DFT results

1. TiNiCuAl (space group No. 216): DFT-PBEsol enthalpy of formation -0.50 eV atom⁻¹
2. AgCuTlInS4 (space group I-4): SCAN (remark: doubtful: it includes the strain energy of another functional's geometry) enthalpy of formation -0.41 eV atom⁻¹